{"formula": "the reaction Hf(NH2)I2* → Hf(NH2)I* + I* on Hf/N-terminated HfN(100)", "xc": "rev-vdW-DF2", "stretched Hf-I bond length in the TS geometry (bond breaking) [angstrom]": 3.50, "ν‡ (magnitude of the imaginary frequency, fixed slab) [1/cm]": 25, "Q_ads^TS (Bader, net) [e]": -0.70, "ZPE(TS) − ZPE(reactant state) [eV]": 0.00}